Simulation summary

[HSE06 + spin-orbit coupling] trigonal SrCd2P2 (P-3m1, #164), p-type transport: largest ratio of power factor to scattering time at 300 K = 9.3 ×10¹⁰ W/(m K² s), largest ratio of power factor to scattering time at 600 K = 28 ×10¹⁰ W/(m K² s), largest ratio of power factor to scattering time at 900 K = 50 ×10¹⁰ W/(m K² s)
[r²SCAN+rVV10 and r²SCAN] Tl6SI4 (P4/mnc): electron Fröhlich parameter α_e = 1.60, electron polaron binding energy = 24 meV, polaron-renormalized electron effective mass = 0.37 mₑ, hole Fröhlich parameter α_h = 1.83, binding energy E_pol of a hole polaron = 28 meV, effective mass of the hole polaron = 0.53 mₑ